First-principles data

crystal; symmetry; functional; incompressibility [GPa]
La4Be2Al2O11; C2; DFT-r2SCAN; 178
triclinic WNbO4; P-1; DFT-r2SCAN; 270
NaLiBa2B12Se2; C2221; DFT-r2SCAN; 75
orthorhombic NiPr; Cmcm; DFT-r2SCAN; 62